With HSE06 hybrid DFT, we obtain for V_O near the a-Al₂O₃/a-InGaZn₄O₇ interface (3.8 Å from interface 2 in a-InGaZn₄O₇, coordinated by 1 Ga, 1 In and 1 Zn) (remark: one site in one model) a total spin moment in charge state 0 of 0.00 μ_B and a minimum Ga-In distance across the vacancy (q = 0) of 2.87 Å.

With HSE06 hybrid DFT, we obtain for missing O atom with F added, near the boundary of amorphous SiO₂ on amorphous InGaZnO₄ (model 2) (1.7 Å into the a-SiO₂ from interface 1) (remark: one site in one model) a total spin moment in charge state -1 of 0.00 μ_B, a closest-neighbor bond length of the F atom, to Si, charge state -1 of 1.566 Å and an IAO charge of the F atom, charge state -1 of -0.53 e.

With HSE06-D3(BJ) on r²SCAN+rVV10 geometries, we obtain for one NO molecule on free-standing monolayer h-BN with a four-atom hole (one N and its three neighbours) whose 6 rim atoms are replaced by O (at the transition state for passing through) a total spin magnetic moment of 1 μ_B and a computed band gap at Γ for a periodic sheet of 68 atoms of 2.74 eV.

With HSE06 hybrid DFT, we obtain for a Si vacancy near the interface of SiO2 on 4H-SiC(11-20) (interface 2, 5.3 Å deep in SiC (4H polytype), site with C coordination number 4) (remark: one site in one model; the defect moves or rebonds away from this site) a total spin moment in charge state 0 of 2 μ_B, a shortest distance between C atoms on opposite sides of the vacancy, charge state 0 of 1.57 Å and a Hirshfeld spin moment of the C atom carrying the most spin, charge state 0 of 0.48 μ_B.

With HSE06 hybrid DFT, we obtain for a missing O atom near the SiO₂-on-Si₃N₄ interface (z = 0.4 Å into a-Si₃N₄ (z = 0 at interface 2), bonding neighbors: 2 Si) (remark: one site in one model) a total spin moment in charge state 0 of 0.00 μ_B and a shortest distance between Si atoms on opposite sides of the vacancy, charge state 0 of 2.65 Å.

With HSE06 hybrid DFT, we obtain for oxygen vacancy with incorporated nitrogen near the interface between amorphous Al₂O₃ and the amorphous InGaZnO₄ beneath it (5.1 Å into the a-Al₂O₃ from interface 2) (remark: one site in one model) a total spin moment in charge state +1 of 0.00 μ_B, a closest-neighbor bond length of the N atom, to O, charge state +1 of 1.548 Å and an IAO charge of the N atom, charge state +1 of -0.67 e.

Calculations on a Si dangling bond (backed by three Si) with added F near the interface of nitrided SiO2 on Si(001) (1.4 Å deep in Si, measured from interface 1) with HSE06 hybrid DFT (remark: one site in one model) yield a total spin moment in charge state 0 of 0.00 μ_B, a closest-neighbor bond length of the F atom, to Si, charge state 0 of 1.605 Å and an IAO charge of the F atom, charge state 0 of -0.53 e.

With HSE06 hybrid DFT, we obtain for an adatom of S on free-standing monolayer 2H-WSe2 (remark: the same atoms are lower as another defect; such sites, shapes and spins missed their lab check) a total spin moment, charge state 0 of 0.0 μ_B, a shortest S–Se bond length, charge state 0 of 2.09 Å, a perpendicular height of the S atom above the sheet's outermost atomic plane for q = 0 of 2.00 Å, a q_Bader(S), charge state 0 of -0.41 e, a total spin moment, charge state -1 of 1 μ_B and a shortest S–Se bond length, charge state -1 of 2.16 Å.